Calculated properties

SbBN2 [P-3m1], +3% uniaxial strain along [0001] by HSE06@PBE => calculated direct gap Eg,dir 2.698 eV
Ti2VPtSi4 [Pm], 4 GPa by r2SCAN+rVV10 => calculated band gap 0.00 eV
PbSnBr2I2 [Pm] by rev-vdW-DF2 => formation energy from the elements -0.96 eV atom⁻¹
CuO, two-dimensional structure, fixed SnO cell by GGA-PBEsol => mean density of states in a window of roughly ±0.4 eV centred on EF 0.464 states/eV per atom
NaBiO2 [P4mm] by GGA-PBE (remark: doubtful) => lattice parameter c 3.933 angstrom
AgCo2Ni [I4/mmm], on the lattice of FeCo2Ni by GGA-PBE => ⟨dNN⟩ 2.497 angstrom, ⟨d⟩ from the Ag site to its 12 NNs 2.503 angstrom
CaF2 [Pmc21], +3.38% shear strain between [100] and [010] by revPBE => calculated band gap 6.31 eV; vs observed: unstrained CaF2 (Fm-3m): band gap 12.5 eV
VPbS2 [P6_3/mmc] by AM05 (remark: doubtful) => mean density of states in a window of roughly ±0.2 eV centred on EF 0.379 states/eV per atom
CaFe2Si4O12 [C2] by DFT-LDA (remark: not the ground state) => largest local spin magnetic moment μ_spin 4.007 μ_B
GeTiO4 [F-43m] by GGA-PBE => volume 23.1 Å3/atom
BaSr2Ti3O9 [P4/mmm] by HSE => calculated band gap 3.23 eV
CuPdNiSn [F-43m] by PW91 => volume 14.9 Å3/atom